formula & symmetry & functional & calculated bandgap energy [eV] & measured \\
\hline
Cu$_5$Te$_2$ & R$\bar{3}$m & rev-vdW-DF2 & 0.00 & - \\
AgAlSnSe4 & I-4 & HSEsol & 2.07 & AgAlSnSe4 (tetragonal): band gap 1.85 eV \\
CuAuIn$_2$Se$_4$ & P$\bar{4}$2m & r2SCAN+rVV10 & 0.60 & - \\
TlZnGaO$_4$ & R3m & r2SCAN & 0.81 & - \\
LiMgMn$_2$Te$_4$ & I$\bar{4}$ & r2SCANh & 0.00 & - \\
ullmannite-type IrSbS & - & vdW-DF3-opt2 & 1.38 & - \\
ScPtCu & Pnma & r2SCAN & 0.00 & - \\
RbHgAuI$_6$ & I$\bar{4}$m2 & HSEsol & 1.26 & - \\